{"formula": "adsorbate-free, TiO2-terminated (001) slab of tetragonal SrTiO3", "case": "etch step PF3(g) → F (on 1 Ti) + PF2 (on 1 O and 1 Ti) (PF3 breaking its P-F bond), surface unit cell of 1.21 nm²", "xc": "r²SCAN+rVV10", "F-P separation at the saddle point (bond broken in the reaction) [angstrom]": 1.68, "lower bound on the imaginary frequency of the transition state [1/cm]": 81}